Calculated properties

hexagonal Nb2Cu3Ir in P6_3/mmc, No. 194; MACE-MPA-0 (machine-learned potential); elastic constant C44: 53.68 GPa; Poisson's ratio (Hill average): 0.372; longitudinal speed of sound in a polycrystal: 4.956 km/s; transverse speed of sound in a polycrystal: 2.235 km/s; elastic Debye temperature: 309.4 K
RuCoCu2Al6 in P3m1; SevenNet-0 (machine-learned potential); elastic constant C44: 33.52 GPa; Poisson's ratio (Hill average): 0.366; longitudinal speed of sound in a polycrystal: 5.765 km/s; transverse speed of sound in a polycrystal: 2.650 km/s; elastic Debye temperature: 362.7 K
In7P4As3 in R3m, R3m order with 29% unlike pairs; SevenNet-l3i5 (machine-learned potential); elastic constant C44: 24.74 GPa; Poisson's ratio (Hill average): 0.279; Vickers hardness (empirical estimate): 4.153 GPa; longitudinal speed of sound in a polycrystal: 4.271 km/s; transverse speed of sound in a polycrystal: 2.364 km/s; elastic Debye temperature: 258.9 K
trigonal Mg2GeO4 in P-3m1, No. 164; SevenNet-l3i5+D3(BJ) (machine-learned potential); elastic constant C44: 62.82 GPa; Poisson's ratio (Hill average): 0.264; longitudinal speed of sound in a polycrystal: 7.135 km/s; transverse speed of sound in a polycrystal: 4.038 km/s; elastic Debye temperature: 599.9 K [observed: Mg2GeO4 (olivine structure, Pnma): longitudinal speed of sound = 7.4 km/s (polycrystal, bulk density 3.97 g/cm3), transverse speed of sound = 4.16 km/s (polycrystal, bulk density 4.038 g/cm3)]
cubic Sc3Tl in Pm-3m, No. 221; PBEsol; elastic constant C44: 36.01 GPa; Poisson's ratio (Hill average): 0.301; longitudinal speed of sound in a polycrystal: 4.106 km/s; transverse speed of sound in a polycrystal: 2.192 km/s; elastic Debye temperature: 259.1 K
hexagonal ordered Zr0.125Ti0.875S in P-6m2, No. 187; PET-MAD-S 1.6 (machine-learned potential); elastic constant C44: 99.35 GPa; Poisson's ratio (Hill average): 0.233; longitudinal speed of sound in a polycrystal: 6.991 km/s; transverse speed of sound in a polycrystal: 4.124 km/s; elastic Debye temperature: 547.5 K
trigonal HgZn7S6Se2 in P3m1, No. 156; PET-OMat-S (machine-learned potential); elastic constant C44: 25.55 GPa; Poisson's ratio (Hill average): 0.298; longitudinal speed of sound in a polycrystal: 4.569 km/s; transverse speed of sound in a polycrystal: 2.452 km/s; elastic Debye temperature: 291.7 K
hexagonal Ti4GaSiC2 in P-6m2, No. 187; PET-OMat-S (machine-learned potential); elastic constant C44: 113.2 GPa; Poisson's ratio (Hill average): 0.206; longitudinal speed of sound in a polycrystal: 7.654 km/s; transverse speed of sound in a polycrystal: 4.659 km/s; elastic Debye temperature: 645.2 K
Sr2Ti2O5 in P4/mmm; SevenNet-l3i5 (machine-learned potential); elastic constant C44: 52.18 GPa; Poisson's ratio (Hill average): 0.266; longitudinal speed of sound in a polycrystal: 6.471 km/s; transverse speed of sound in a polycrystal: 3.655 km/s; elastic Debye temperature: 509.3 K
rhombohedral BaIn2O4 in R-3m, No. 166; r²SCAN+D3(BJ); elastic constant C44: 36.92 GPa; Poisson's ratio (Hill average): 0.375
tetragonal Ba2Au3Pb4As in P-4m2, No. 115; r2SCAN; elastic constant C44: 13.15 GPa; Poisson's ratio (Hill average): 0.397; longitudinal speed of sound in a polycrystal: 2.547 km/s; transverse speed of sound in a polycrystal: 1.054 km/s; elastic Debye temperature: 115.5 K
rhombohedral Ca2Au3P in R-3m, No. 166; PET-OMat-S (machine-learned potential); elastic constant C44: 11.69 GPa; Poisson's ratio (Hill average): 0.401; longitudinal speed of sound in a polycrystal: 3.323 km/s; transverse speed of sound in a polycrystal: 1.351 km/s; elastic Debye temperature: 165.8 K
tetragonal V5CoPb2 in P-4m2, No. 115; MACE-MPA-0 (machine-learned potential); elastic constant C44: 34.79 GPa; Poisson's ratio (Hill average): 0.370; longitudinal speed of sound in a polycrystal: 4.166 km/s; transverse speed of sound in a polycrystal: 1.892 km/s; elastic Debye temperature: 256.0 K
hexagonal Rb2NaBi in P6_3/mmc, No. 194, same cell size and shape as K2NaBi; PBEsol; elastic constant C44: 7.29 GPa; Poisson's ratio (Hill average): 0.280; longitudinal speed of sound in a polycrystal: 2.639 km/s; transverse speed of sound in a polycrystal: 1.459 km/s; elastic Debye temperature: 142.9 K
tetragonal YRu4Pb6 in I-42m, No. 121; PET-OMat-S (machine-learned potential); elastic constant C44: 49.05 GPa; Poisson's ratio (Hill average): 0.308; longitudinal speed of sound in a polycrystal: 3.772 km/s; transverse speed of sound in a polycrystal: 1.988 km/s; elastic Debye temperature: 231.8 K
cubic YGaO3 in Pm-3m, No. 221; PBEsol; elastic constant C44: 99.29 GPa; Poisson's ratio (Hill average): 0.273; longitudinal speed of sound in a polycrystal: 7.392 km/s; transverse speed of sound in a polycrystal: 4.132 km/s; elastic Debye temperature: 617.7 K
tetragonal Ni2CuAl4 in I4/mmm, No. 139; PET-OMat-S (machine-learned potential); elastic constant C44: 23.98 GPa; Poisson's ratio (Hill average): 0.373; longitudinal speed of sound in a polycrystal: 5.364 km/s; transverse speed of sound in a polycrystal: 2.411 km/s; elastic Debye temperature: 339.1 K
rhombohedral Fe2Ir2Pd3 in R3m, No. 160; MACE-MPA-0 (machine-learned potential); elastic constant C44: 67.18 GPa; Poisson's ratio (Hill average): 0.312; longitudinal speed of sound in a polycrystal: 4.825 km/s; transverse speed of sound in a polycrystal: 2.523 km/s; elastic Debye temperature: 346.6 K
tetragonal ScS4 in P4/mcc, No. 124; MACE-MPA-0 (machine-learned potential); elastic constant C44: 9.99 GPa; Poisson's ratio (Hill average): 0.306; longitudinal speed of sound in a polycrystal: 4.930 km/s; transverse speed of sound in a polycrystal: 2.606 km/s; elastic Debye temperature: 312.8 K
CsErO2 in R-3m; MACE-MPA-0 (machine-learned potential); elastic constant C44: 28.97 GPa; Poisson's ratio (Hill average): 0.258; longitudinal speed of sound in a polycrystal: 4.362 km/s; transverse speed of sound in a polycrystal: 2.491 km/s; elastic Debye temperature: 311.6 K
rhombohedral SrIn2O4 in R-3m, No. 166, same cell size and shape as SrBi2O4; rev-vdW-DF2 (remark: doubtful: a control may not isolate what it is meant to, or may not be quite as described); elastic constant C44: 28.92 GPa
Pt2NiAl4 in R-3m; PET-OMat-S (machine-learned potential); elastic constant C44: 61.44 GPa; Poisson's ratio (Hill average): 0.299; longitudinal speed of sound in a polycrystal: 5.199 km/s; transverse speed of sound in a polycrystal: 2.786 km/s; elastic Debye temperature: 375.3 K
tetragonal Fe5BGe2 in I4/mcm, No. 140; PET-OMat-S (machine-learned potential); elastic constant C44: 43.86 GPa; Poisson's ratio (Hill average): 0.293; longitudinal speed of sound in a polycrystal: 5.129 km/s; transverse speed of sound in a polycrystal: 2.776 km/s; elastic Debye temperature: 411.2 K
tetragonal ordered Cd0.25Zn0.75Te in P-4m2, No. 115; Stillinger-Weber (force field); elastic constant C44: 21.86 GPa; Poisson's ratio (Hill average): 0.321; longitudinal speed of sound in a polycrystal: 3.651 km/s; transverse speed of sound in a polycrystal: 1.874 km/s; elastic Debye temperature: 201.8 K